amorphous In-Ga-Zn-O (In:Ga:Zn = 1:3:6), O atom (neighbours Ga at 1.93 Å (which has 3 O), Zn at 1.98 Å (4 O), Zn at 2.02 Å (4 O), Zn at 2.05 Å (4 O); 3.9 Å from the defect) at an O vacancy holding one H (charge -1; as H on metal; the missing O was bonded to 1 Ga and 3 Zn; nearest metals Ga at 1.8 Å, Zn at 2.0 Å, Zn at 2.0 Å, Zn at 2.6 Å and In at 3.3 Å)
functional: r2SCAN ΔSCF
remark: not checked against measurements; a learned potential made the glass; it may ionize in a larger cell; metals trap two of the electrons, and in HSE06 such forms are almost never as stable as charge +1; without the cell's charged background, about 0.2 eV higher per unit of positive charge
core-electron binding energy shift ΔCEBE of O 1s from the O mean in the defect-free film: -0.28 eV

hydroxylated β-Ga2O3(010), with 5.8 terminal OH and 5.8 bridging OH per nm², O atom (in HOZn; bonded to H and Zn, and to Ga of the surface; accepting an H bond from O) of the adsorbed product of the step O-ZnEt* + H2O → O-Zn(OH)* + C2H6 (earlier: ZnEt2 binds at O-H and loses Et as C2H6), coverage 0.73 per nm²
functional: HSE06 ΔSCF on r2SCAN+rVV10 geometries
remark: not checked against measurements; the product may have lower forms
ΔBE(O 1s) vs. gas-phase H2O (reference O bonded to 2 H): -2.57 eV

nitrided SiO2 layer on the basal faces of 4H-SiC, O atom (bonded to 2 Si at 1.58 to 1.69 Å with an angle of 145°; 2.2 Å from the defect's centre; 0.9 Å into the amorphous SiO2 from the interface at the C face (000-1) of 4H-SiC) at interstitial H (charge -1; 0.2 Å into the amorphous SiO2 from the interface at the C face (000-1) of 4H-SiC) in a stack
functional: HSE06 ΔSCF
remark: atoms' shifts narrowly missed their lab check; one small model of the interface; atoms move off their sites
O 1s BE shift vs. the same atom without the defect: -1.54 eV

a-HfO2 on monolayer WSe2, O atom (bonded to 3 Hf at 2.04 to 2.16 Å; 3.1 Å from the defect's centre; 6.1 Å into the amorphous HfO2 from the other interface) at an O vacancy (charge 0; 6.4 Å into the amorphous HfO2 from the interface) in a stack
functional: PBEsol ΔSCF on HSE06+D3(BJ) geometries
remark: atoms' shifts narrowly missed their lab check; one small model of the interface
O 1s BE shift vs. the same atom without the defect: -0.04 eV
initial-state O 1s binding energy shift relative to the same atom in the defect-free structure: -0.01 eV
screening part of the defect-induced O 1s core-level shift (same atom, with vs. without the defect): -0.03 eV

indium zinc oxide (amorphous, 2 In per 1 Zn), O atom (neighbours Zn at 1.96 Å (which has 4 O), In at 2.18 Å (5 O), In at 2.19 Å (6 O), In at 2.20 Å (5 O); 2.42 Å from the defect) at an O vacancy (charge +2; the missing O was bonded to 2 In and 2 Zn; nearest metals Zn at 2.1 Å, In at 2.4 Å, Zn at 2.5 Å, In at 2.7 Å and In at 3.2 Å)
functional: HSE06 ΔSCF on r2SCAN geometries
remark: not checked against measurements; a learned potential made the glass; without the cell's charged background, about 0.2 eV higher per unit of positive charge
core-electron binding energy shift ΔCEBE of O 1s from the O mean in the defect-free film: 0.17 eV

Mo(110)/monoclinic HfO2(010)/Mo(110) with an excess of 5.6 O atoms nm⁻², O atom (bonded to 4 Hf at 2.15 to 2.33 Å; 2.4 Å from the defect's centre; 4.1 Å into the monoclinic HfO2(010) from the electrode's outer plane) at H on O's site (1.8 Å into the monoclinic HfO2(010) from the electrode's outer plane) in a stack
functional: PBEsol ΔSCF on r2SCAN geometries
remark: atoms' shifts narrowly missed their lab check; one small model of the interface
O 1s BE shift vs. the same atom without the defect: 0.16 eV
initial-state O 1s binding energy shift relative to the same atom in the defect-free structure: 0.29 eV
screening part of the defect-induced O 1s core-level shift (same atom, with vs. without the defect): -0.13 eV

HfO2/SiO2 (both amorphous) between (001)-oriented TiN electrodes with O added at an areal density of 1.7 nm⁻², O atom (bonded to 2 Si at 1.61 to 1.65 Å with an angle of 144°; 2.7 Å from the defect's centre; 4.7 Å into the amorphous SiO2 from the electrode's outer plane) at N on O's site (2.1 Å into the amorphous SiO2 from the electrode's outer plane) in a stack
functional: LAK ΔSCF on r2SCAN geometries
remark: atoms' shifts narrowly missed their lab check; one small model of the interface; the stack has a lower, rebuilt form
O 1s BE shift vs. the same atom without the defect: -0.42 eV

amorphous In-Ga-Zn oxide (In:Ga:Zn = 3:2:1), O atom (of a hydroxyl; neighbours Ga at 1.96 Å (which has 5 O), Ga at 1.98 Å (3 O), In at 2.42 Å (5 O); H at 1.019 Å; 1.02 Å from the defect) at interstitial H (charge -1; as a hydroxyl; nearest metals Ga at 2.3 Å, In at 2.5 Å, Ga at 2.5 Å, In at 2.6 Å and In at 2.9 Å)
functional: LAK ΔSCF on r2SCAN geometries
remark: a learned potential made the glass; metals trap two of the electrons, and in HSE06 such forms are almost never as stable as charge +1; includes a lasting rearrangement of the glass; without the cell's charged background, about 0.2 eV higher per unit of positive charge
core-electron binding energy shift ΔCEBE of O 1s from the O mean in the defect-free film: 1.41 eV

amorphous InGaZnO4, O atom (neighbours Ga at 1.85 Å (which has 3 O), Ga at 1.86 Å (6 O), Zn at 1.99 Å (4 O); 3.16 Å from the defect) at an O vacancy holding one H (charge -1; as H on metal; the missing O was bonded to 2 Ga and 1 Zn; nearest metals Ga at 1.5 Å, Ga at 1.5 Å, Zn at 2.0 Å, Zn at 3.8 Å and In at 3.8 Å)
functional: r2SCAN ΔSCF
remark: not checked against measurements; a learned potential made the glass; metals trap two of the electrons, and in HSE06 such forms are almost never as stable as charge +1; without the cell's charged background, about 0.2 eV higher per unit of positive charge
core-electron binding energy shift ΔCEBE of O 1s from the O mean in the defect-free film: -0.35 eV

baddeleyite (zirconium(IV) oxide), oxygen-site vacancy paired with a substitutional silicon impurity at the zirconium site, charge 0, on the O site with 3 Zr at 2.05 to 2.16 Å, atom: O with 1 Si at 1.69 Å and 2 Zr at 2.14 to 2.22 Å, 1.7 Å from the defect
functional: HSE06 ΔSCF on r2SCAN geometries
remark: such values missed their lab check
oxygen 1s core-electron binding energy minus its value at the same site in the defect-free lattice: 0.51 eV
O 1s XPS chemical shift vs. the mean of all oxygen sites in the defect-free crystal: 0.27 eV

baddeleyite-type hafnium(IV) oxide, lithium interstitial paired with a substitutional barium impurity at the hafnium site, charge -1, atom: O with 1 Li at 1.89 Å, 2 Hf at 1.95 to 2.06 Å and 1 Ba at 2.40 Å, 1.9 Å from the defect
functional: PBEsol ΔSCF on r2SCAN geometries
remark: such values missed their lab check
oxygen 1s core-electron binding energy minus its value at the same site in the defect-free lattice: -0.46 eV
O 1s XPS chemical shift vs. the mean of all oxygen sites in the defect-free crystal: -0.70 eV

a-ZrO2 on a-Al2O3, O atom (bonded to 3 Al at 1.75 to 1.87 Å; 3.7 Å from the defect's centre; 1.7 Å into the amorphous Al2O3 from the interface) at an O vacancy (charge 0; 3.0 Å into the amorphous Al2O3 from the interface) in a stack
functional: PBEsol ΔSCF on HSE06 geometries
remark: atoms' shifts narrowly missed their lab check; one small model of the interface; includes this model's interface dipole
ΔBE(O 1s) vs. the interior mean of defect-free amorphous ZrO2: 1.07 eV
initial-state contribution to the O 1s core-level shift relative to the mean line position inside defect-free amorphous ZrO2: -0.04 eV
O 1s binding energy shift arising from final-state effects, relative to the average line inside the amorphous ZrO2 in the absence of the defect: 1.11 eV

indium gallium oxide (amorphous, 2 In per 1 Ga), O atom (of a hydroxyl; neighbours In at 2.18 Å (which has 5 O), In at 2.18 Å (6 O); H at 0.968 Å; 0.97 Å from the defect) at interstitial H (charge -1; as a hydroxyl; nearest metals In at 2.5 Å, In at 2.6 Å, In at 2.7 Å, Ga at 2.8 Å and Ga at 3.1 Å)
functional: HSE06 ΔSCF on r2SCAN geometries
remark: a learned potential made the glass; metals trap two of the electrons, and in HSE06 such forms are almost never as stable as charge +1; includes a lasting rearrangement of the glass; without the cell's charged background, about 0.2 eV higher per unit of positive charge
core-electron binding energy shift ΔCEBE of O 1s from the O mean in the defect-free film: 1.43 eV

amorphous In-Ga-Zn-O (In:Ga:Zn = 5:1:6), O atom (of a hydroxyl; neighbours In at 2.26 Å (which has 6 O), In at 2.37 Å (6 O), In at 2.39 Å (5 O); H at 0.973 Å; 0.97 Å from the defect) at interstitial H (charge -1; as a hydroxyl; nearest metals Zn at 2.6 Å, In at 2.7 Å, Ga at 2.8 Å, In at 2.9 Å and In at 2.9 Å)
functional: LAK ΔSCF on r2SCAN geometries
remark: a learned potential made the glass; it may ionize in a larger cell; metals trap two of the electrons, and in HSE06 such forms are almost never as stable as charge +1; without the cell's charged background, about 0.2 eV higher per unit of positive charge
core-electron binding energy shift ΔCEBE of O 1s from the O mean in the defect-free film: 0.98 eV

a-Al2O3 on a-InGa3Zn2O8, O atom (bonded to 3 Al at 1.78 to 1.95 Å and 1 Zn at 2.01 Å; 1.1 Å into the amorphous Al2O3 from the interface) in a stack
functional: PBEsol ΔSCF on HSE06 geometries
remark: atoms' shifts narrowly missed their lab check; one small model of the interface
O 1s core-level shift with respect to the mean binding energy in the a-Al2O3 interior: 0.43 eV
O 1s XPS shift (initial-state part, referenced to the average peak position inside the amorphous Al2O3 film): 0.62 eV
total minus initial-state O 1s core-level shift (both relative to the mean line inside the amorphous Al2O3): -0.19 eV

cubic scandium sesquioxide in Ia-3, oxygen-site vacancy paired with a substitutional fluorine impurity at the oxygen site, charge -3, atom: O with 4 Sc at 2.04 to 2.41 Å, 5.5 Å from the defect
functional: r2SCAN ΔSCF
remark: such values missed their lab check
E_B(O 1s) − E_B(O 1s, perfect crystal): -0.93 eV
initial-state contribution to the O 1s core-level shift relative to the perfect crystal: -0.79 eV
ΔE_B(O 1s) due to final-state effects (vs. the pristine host): -0.14 eV